Computed values

crystal; symmetry; case; functional; cell volume per atom [Å³ per atom]
Zr4SiN5; R-3m; at 6 GPa; CHGNet 0.3.0 (machine-learned potential); 11